When Ru2CoCuAl2 (P4/mmm) is calculated with HISS, the N(E) within ~0.2 eV of EF is 0.602 states/eV per atom.